Simulation summary

| Formula | Space group | Case | Theory | Remark | Result |
|---|---|---|---|---|---|
| Dy2O3 | Ia-3 | W on Dy's site, on the 8a site with 6 O neighbours at a mean 2.28 Å | HSE06 hybrid DFT | - | highest thermodynamically stable charge state 3 e; lowest stable charge state q 0.00 e |
| diamond-cubic germanium | - | substitutional La | DD-RSH-CAM | a further charge may be stable; this method missed its lab check | highest thermodynamically stable charge state 1 e; lowest stable charge state q -1 e |
| HZO | #2 | As interstitial, ordered phase of the alloy | DD-RSH-CAM | a lower state may be missing; this method missed its lab check | highest thermodynamically stable charge state 5 e; lowest stable charge state q -3 e |
| alpha-gallium oxide | #167 | P atom occupying an O lattice site | DD-RSH-CAM | this method missed its lab check | highest thermodynamically stable charge state 7 e; lowest stable charge state q -1 e |
| cubic strontium titanate | #221 | Mg atom occupying a Sr lattice site | HSE06 hybrid DFT | the carriers may be the host's own; a charge may not be stable | highest thermodynamically stable charge state 2 e |
| w-indium nitride | - | Cl interstitial | HSE06 hybrid DFT | a lower state may be missing; this method missed its lab check | highest thermodynamically stable charge state 1 e; lowest stable charge state q 0.00 e |
| ζ-niobium pentoxide | - | Ge atom occupying a Nb lattice site | DD-RSH-CAM | this method missed its lab check | highest thermodynamically stable charge state 1 e; lowest stable charge state q -1 e |
| In3AlAs4 | #215 | Co interstitial, ordered phase of the alloy | r2SCAN+rVV10 with HSE06 band edges | a lower state may be missing; a charge may not be stable; a further charge may be stable | highest thermodynamically stable charge state 2 e |
| rhombohedral yttrium oxyfluoride | #166 | C atom occupying an Y lattice site | DD-RSH-CAM | a further charge may be stable; this method missed its lab check | highest thermodynamically stable charge state 1 e; lowest stable charge state q -3 e |
| rutile GeO2 | P42/mnm | Ce on Ge's site | r2SCAN with HSE06 band edges | not checked against measurements | highest thermodynamically stable charge state 1 e; lowest stable charge state q 0.00 e |
| alpha-gallium nitride | - | Re atom occupying a Ga lattice site | DD-RSH-CAM | a further charge may be stable | highest thermodynamically stable charge state 4 e; lowest stable charge state q 0.00 e |
| diamond cubic silicon | - | W interstitial | HSE06 hybrid DFT | a lower state may be missing; this method missed its lab check | highest thermodynamically stable charge state 1 e; lowest stable charge state q 0.00 e |
| ordered inverse spinel zinc orthostannate | #91 | Gd atom occupying a Zn lattice site, Wyckoff 4c, CN = 4 (O), d_avg = 1.99 Å | r2SCAN with HSE06 band edges | a further charge may be stable; this method missed its lab check | highest thermodynamically stable charge state 1 e; lowest stable charge state q 0.00 e |
| α-silicon nitride | - | Se atom occupying a N lattice site, Wyckoff 6c, CN = 3 (Si), d_avg = 1.73 Å | HSE06 hybrid DFT | a further charge may be stable; this method missed its lab check | highest thermodynamically stable charge state 1 e; lowest stable charge state q -3 e |
| tetragonal barium titanate | #99 | Zn atom occupying a Ti lattice site | r2SCAN with HSE06 band edges | the perfect host is probably unstable at 0 K; a further charge may be stable | highest thermodynamically stable charge state 0.00 e; lowest stable charge state q -2 e |
| t-tellurium | - | Zn interstitial | HSE06 hybrid DFT | a lower state may be missing; a further charge may be stable; this method missed its lab check | highest thermodynamically stable charge state 2 e; lowest stable charge state q 0.00 e |
| ZB gallium arsenide | - | Te atom occupying an As lattice site | DD-RSH-CAM | this method missed its lab check | highest thermodynamically stable charge state 1 e; lowest stable charge state q 0.00 e |
| 3R-molybdenum disulfide | #160 | Cr interstitial | DD-RSH-CAM | a lower state may be missing; this method missed its lab check | highest thermodynamically stable charge state 2 e; lowest stable charge state q 0.00 e |
| β-molybdenum disilicide | #180 | Fe interstitial | HSE06 hybrid DFT | a lower state may be missing; a further charge may be stable; this method missed its lab check | highest thermodynamically stable charge state 0.00 e; lowest stable charge state q -2 e |
| 4H-silicon carbide | #186 | Mn interstitial | DD-RSH-CAM | a lower state may be missing; a further charge may be stable; this method missed its lab check | highest thermodynamically stable charge state 2 e |
| InAl7N8 | #8 | Zn atom occupying an In lattice site, ordered phase of the alloy | HSE06 hybrid DFT | a charge may not be stable; a lower state may be missing; a further charge may be stable; not checked against measurements | highest thermodynamically stable charge state 1 e; lowest stable charge state q -1 e |
| rutile magnesium fluoride | - | Cl atom occupying a F lattice site | HSE06 hybrid DFT | a further charge may be stable; the carriers may be the host's own; a charge may not be stable | highest thermodynamically stable charge state 2 e |
| indium gallium zinc oxide | #160 | Ge atom occupying a Zn lattice site | HSE06 hybrid DFT | a further charge may be stable | highest thermodynamically stable charge state 2 e; lowest stable charge state q 0.00 e |
| zincblende GeSi | #216 | Hf atom occupying a Si lattice site | DD-RSH-CAM | a charge may not be stable; a further charge may be stable | highest thermodynamically stable charge state 1 e |
| α-aluminum fluoride | #167 | Mo atom occupying an Al lattice site | r2SCAN with HSE06 band edges | the carriers may be the host's own; a charge may not be stable | highest thermodynamically stable charge state 3 e |
| zincblende indium phosphide | #216 | W atom occupying an In lattice site | r2SCAN+rVV10 with HSE06 band edges | a charge may not be stable | highest thermodynamically stable charge state 2 e |
| ceria (CeO2) | #225 | Si atom occupying a Ce lattice site | DD-RSH-CAM | - | highest thermodynamically stable charge state 4 e; lowest stable charge state q 0.00 e |
| bixbyite In2O3 | Ia-3 | F on O's site | DD-RSH-CAM | a further charge may be stable; this method missed its lab check | highest thermodynamically stable charge state 1 e; lowest stable charge state q 0.00 e |
| monoclinic hafnium oxide | #14 | B interstitial | DD-RSH-CAM | a lower state may be missing; a further charge may be stable; this method missed its lab check | highest thermodynamically stable charge state 3 e; lowest stable charge state q -1 e |
| cubic scandium oxide | #206 | Si atom occupying a Sc lattice site, substitutional on Wyckoff letter d (multiplicity 24), surrounded by 6 oxygen atoms averaging 2.12 Å away | DD-RSH-CAM | this method missed its lab check | highest thermodynamically stable charge state 1 e; lowest stable charge state q -1 e |
| rutile titanium dioxide | - | C atom occupying an O lattice site | r2SCAN with HSE06 band edges | a charge may not be stable; a further charge may be stable | highest thermodynamically stable charge state 6 e; lowest stable charge state q -2 e |
| S-site Br in free-standing 1T-PtS2 single layer | - | - | HSE06 hybrid DFT | - | q_max (stable charge states) 1 e; minimum stable defect charge q_min -1 e |